Calculated properties

PET-MAD scaled to r²SCAN, in a cluster expansion on structures that the potential relaxed and DFT didn't predicts that Nb2Ti3C3N2 [R-3m, #166] (pair: C N) has a degree of antisite disorder at T = 1000 K from an ML-potential cluster expansion rescaled to DFT of 18.9 % and an ordering energy ΔE_ord (CE of a machine-learned interatomic potential, with scaling to DFT) of 46 meV/atom.